Computed values

[r2SCAN+U and PBEsol+U] Sr4Fe4O11 (Cmmm): strongest infrared line = 240 cm-1, strongest infrared line's intensity = 4067 km/mol, total infrared intensity = 21858 km/mol, highest polar longitudinal frequency = 701 cm-1
[r2SCAN+rVV10 and r2SCAN] trigonal S4Se2W3 (P3m1): strongest infrared line = 253 cm-1, strongest infrared line's intensity = 30.4 km/mol, total infrared intensity = 47.6 km/mol, highest polar longitudinal frequency = 435 cm-1
[r2SCAN] c-hafnium oxide: strongest infrared line = 238 cm-1, strongest infrared line's intensity = 3261 km/mol, total infrared intensity = 3261 km/mol, highest polar longitudinal frequency = 634 cm-1
[r2SCAN+rVV10 and r2SCAN] monoclinic silver tetrachloroaurate (C2/c): strongest infrared line = 343 cm-1, strongest infrared line's intensity = 76.5 km/mol, total infrared intensity = 297 km/mol, highest polar longitudinal frequency = 350 cm-1
[r2SCAN+U and PBEsol+U] Ruddlesden–Popper Ca3Mn2O7 (Cmc21): strongest infrared line = 559 cm-1, strongest infrared line's intensity = 1945 km/mol, total infrared intensity = 17500 km/mol, highest polar longitudinal frequency = 782 cm-1
[r2SCAN] tetragonal potassium tetraperoxovanadate (I-42m): strongest infrared line = 570 cm-1, strongest infrared line's intensity = 876 km/mol, total infrared intensity = 2842 km/mol, highest polar longitudinal frequency = 945 cm-1
[r2SCAN] Sc2Mo3O12 (Pbcn): strongest infrared line = 825 cm-1, strongest infrared line's intensity = 3159 km/mol, total infrared intensity = 20371 km/mol, highest polar longitudinal frequency = 1008 cm-1
[r2SCAN+U and HSE06] monoclinic KNiAl2(PO4)3·2H2O (C2/c): strongest infrared line = 3549 cm-1, strongest infrared line's intensity = 1962 km/mol, total infrared intensity = 18168 km/mol, highest polar longitudinal frequency = 3572 cm-1